Calculated properties

VN (No. 225), under (001)[110] shear, all other stress components relaxed
functional: r2SCAN
remark: in r2SCAN the structure is unstable, or nearly so, even before it's strained; run without spin, though a magnetic state lies lower at the highest stress
normal strain εn across the shear plane at γ = 40.2%: 5.6 %
normal strain εn across the shear plane at γ = 42%: 13.7 %

hexagonal La2O3 (P-3m1), Cr on La's site, charge -1, spin 2, about C1 symmetry, nucleus: Cr with 4 O at 2.00 to 2.11 Å, part of the defect and with the most spin
functional: r2SCAN on HSE06 geometries
remark: not checked against measurements
⁵³Cr quadrupole coupling constant: -21.9 MHz

a 4-atom Al cluster on monolayer MoTe2, lowest form found, unreacted with the surface
functional: rev-vdW-DF2
remark: the same calculation in r2SCAN+rVV10 missed its lab check
energy per atom to break the cluster up completely into isolated adatoms on the surface: 0.69 eV
energy required to detach a single atom from the cluster onto the bare surface as an isolated adatom: 1.51 eV
formation energy per atom with respect to bulk metal: 1.33 eV
per-atom atomization energy of the supported cluster, to free atoms and the bare surface: 2.02 eV
ΔE of fission into supported clusters of size 2 and 2: 1.86 eV

monoclinic ZrO2 (P21/c), N on O's site, on the O site with 4 Zr neighbours at a mean 2.21 Å, net spin 1 μB at charge 0 and 0 μB at charge -1, in a metastable form at charge 0
functional: DD-r2SCAN
remark: one charge is never the lowest (negative U); the host also self-traps holes; such values missed their lab check
vertical emission energy for radiative hole capture at charge state -1: 0.75 eV
vertical photoionisation energy for hole release from charge state 0: 3.17 eV

O3 on clean B3 (zinc-blende) ZnS(110), coverage 0.82 per nm², reacted: split into 3 × O (on S and Zn), 2 O-O bonds opened
functional: HSE06-D3//r2SCAN+rVV10
remark: the same calculation in r2SCAN+rVV10 missed its lab check; other products may be lower
reactive chemisorption energy, gas-phase reference (negative = exothermic): -6.81 eV

ZrC (No. 225), Co_Zr defect
functional: PBEsol on r2SCAN geometries
remark: not checked against measurements
Co impurity formation energy, referenced to bulk Co and bulk Zr: 5.70 eV

o-HfO2 (No. 29), (F_O–V_O) defect complex, charge 0, spin 1/2, on the O site with 3 Hf at a mean 2.10 Å and the O site with 4 Hf at a mean 2.18 Å, about C1 symmetry, nucleus: Hf with 7 O at 2.03 to 2.26 Å, 5.9 Å from the atom with the most spin
functional: PBEsol on HSE06 geometries
remark: the electron may be partly the host's own
atomic spin population (Voronoi partitioning): 0.004 electrons

alpha-SnO (No. 129), (F_O–Na_Sn) defect complex, charge 0, atom: Na with 1 F at 2.22 Å and 3 O at 2.27 to 2.35 Å, part of the defect
functional: r2SCAN ΔSCF
remark: such values missed their lab check, which had only other elements
Na 1s XPS chemical shift vs. Na on the Sn site (q = -1): 0.38 eV
initial-state term of ΔEB(Na 1s) (reference: Na on the Sn site, defect charge -1): 0.34 eV
final-state component of the Na 1s CLS (vs. Na_Sn with q = -1): 0.04 eV